ordered KI₀.₂₅Cl₀.₇₅ (Pm3̄m)
functional: MS2
remark: doubtful: it includes the strain energy of another functional's geometry
ΔE_mix vs. Fm3̄m KCl and Fm3̄m KI: 48.19 meV per atom